First-principles data

bare W(110), acetylacetone (enol) adsorbed, 1.13 nm² cell
functional: RPBE//r2SCAN+rVV10
remark: not checked against measurements
molecular adsorption energy (negative if bound): -0.65 eV

clean Mo(110) surface, Mo(CO)6 adsorbed on a full inhibitor layer of ethanethiol (bound by EtSH → C2H5S* + ½ H2; 5.9 per nm²), less one molecule per cell,, 1.54 nm² supercell
functional: optB88-vdW//r2SCAN+rVV10
remark: not checked against measurements
molecular adsorption energy (negative if bound): -0.27 eV

a-HfO₂ with a surface OH coverage of 6.7 per nm², ethanol adsorbed, 1.19 nm² supercell
functional: HSE06-D3(BJ)//r2SCAN+rVV10
remark: not checked against measurements; one patch of a glass that a learned potential made
molecular adsorption energy (negative if bound): -1.16 eV

clean (100)-oriented TiN surface, MoO2Cl2 adsorbed on a full inhibitor layer of aniline (bound by aniline → C6H6N* + ½ H2; 4.5 per nm²), less one molecule per cell,, 1.78 nm² supercell
functional: optB88-vdW//r2SCAN+rVV10
remark: not checked against measurements
molecular adsorption energy (negative if bound): -3.73 eV

a-Al₂O₃ with a surface OH coverage of 7.2 per nm², trimethylaluminium adsorbed on a full inhibitor layer of bis(dimethylamino)dimethylsilane (bound by SiMe2(NMe2)2 + H* → SiC4H12N* + C2H7N; 1.8 per nm²), less one molecule per cell,, 1.11 nm² supercell
functional: r2SCAN+rVV10
remark: not checked against measurements; includes a rearrangement of the surface; one patch of a glass that a learned potential made; the slab has a lower form
molecular adsorption energy (negative if bound): -1.81 eV

a-SiO₂ with a surface OH coverage of 4.1 per nm², MoOCl4 adsorbed on a full inhibitor layer of ethanol (bound by EtOH + OH* → C2H5O* + H2O; 3.4 per nm²), less one molecule per cell,, 1.45 nm² supercell
functional: HSE06-D3(BJ)//r2SCAN+rVV10
remark: not checked against measurements; one patch of a glass that a learned potential made; the slab has a lower form
molecular adsorption energy (negative if bound): -1.05 eV

β-Si3N4(0001) with 6.0 OH and 6.0 NH per nm², tricarbonyl(trimethylenemethane)ruthenium adsorbed on a full inhibitor layer of (dimethylamino)trimethylsilane (bound by SiMe3(NMe2) + H* → SiC3H9* + C2H7N; 2.0 per nm²), 1.50 nm² cell
functional: ωB97M-V//r2SCAN+rVV10
remark: not checked against measurements; the slab has a lower form
molecular adsorption energy (negative if bound): -0.48 eV

a-TiO₂ with a surface OH coverage of 4.1 per nm², MoCl5 adsorbed, 1.46 nm² supercell
functional: optB88-vdW//r2SCAN+rVV10
remark: not checked against measurements; includes a surface proton's move; one patch of a glass that a learned potential made
molecular adsorption energy (negative if bound): -1.39 eV